DFT results

According to HSE06, a near-interface O vacancy in polar-face SiO2/4H-SiC interface model 3 (0.6 Å into the amorphous SiO2 from interface 2, the C face, (000-1), of 4H-SiC against SiO2, at a site bonded to 1 C + 1 Si) (remark: one site in one model) has a M_tot (spin) for charge state 0 of 0.00 μB and a minimum C-Si distance across the vacancy (q = 0) of 1.91 Å. According to HSE06, P on Si's site with added H near the interface of HfO2/SiO2 on Si(001) (7.2 Å into the Si from interface 1, the upper (001) face of Si against SiO2) (remark: one site in one model; the passivant doesn't stay bonded at the defect) has a M_tot (spin) for charge state +2 of 0.00 μB. According to HSE06, defect complex of C_O and H near the interface of amorphous HfO2 on amorphous InGaZn4O7 (3.7 Å into the amorphous InGaZn4O7 from interface 1) (remark: one site in one model) has a M_tot (spin) for charge state +3 of 0.00 μB. According to HSE06, H interstitial near the Ge(001) interface with SiO2 (5.6 Å into the amorphous SiO2 from interface 2, bonded to 1 O at charge +1, bonded to 1 Si at charge -1) (remark: one site in one model) has a M_tot (spin) for charge state 0 of 1 μB, a partial charge of the hydrogen atom from intrinsic atomic orbitals, charge state 0 of 0.00 e and a peak single-atom spin from Hirshfeld population analysis, on H, in the 0 charge state of 0.72 μB. At the HSE06 level, a near-interface V_Ga-H defect in a pseudomorphic Al0.25Ga0.75N/GaN(0001) heterostructure (4.2 Å into the Al0.25Ga0.75N from interface 1, the Ga face, (0001), of GaN against Al0.25Ga0.75N) (remark: one site in one model; the defect moves or rebonds away from this site) shows a M_tot (spin) for charge state +2 of 0.00 μB, a shortest interatomic distance from the H atom to a bonded neighbour, N, charge state +2 of 1.066 Å and a partial charge of the hydrogen atom from intrinsic atomic orbitals, charge state +2 of 0.30 e. At the HSE06 level, O-site N near the a-SiO2/a-InGaZnO4 interface (5.5 Å into the amorphous SiO2 from interface 1, at a site bonded to 2 Si) (remark: one site in one model) shows a M_tot (spin) for charge state 0 of 1 μB, a shortest interatomic distance from the N atom to a bonded neighbour, Si, charge state 0 of 1.691 Å, a partial charge of the nitrogen atom from intrinsic atomic orbitals, charge state 0 of -0.79 e and a peak single-atom spin from Hirshfeld population analysis, on N, in the 0 charge state of 0.76 μB. According to HSE06, Hf-site In near the a-HfO2/a-InGa3Zn2O8 interface (1.8 Å into the amorphous HfO2 from interface 1, at a site bonded to 6 O) (remark: one site in one model) has a M_tot (spin) for charge state 0 of 1 μB, a shortest interatomic distance from the In atom to a bonded neighbour, O, charge state 0 of 2.084 Å, a partial charge of the indium atom from intrinsic atomic orbitals, charge state 0 of 1.18 e and a peak single-atom spin from Hirshfeld population analysis, on O, in the 0 charge state of 0.48 μB. At the HSE06 level, a regular Si-Si bond plus S near the SiO2-on-Si(001) interface (0.2 Å into the amorphous SiO2 from interface 2) (remark: one site in one model) shows a M_tot (spin) for charge state 0 of 0.00 μB, a shortest interatomic distance from the S atom to a bonded neighbour, Si, charge state 0 of 2.069 Å and a partial charge of the sulfur atom from intrinsic atomic orbitals, charge state 0 of -0.41 e.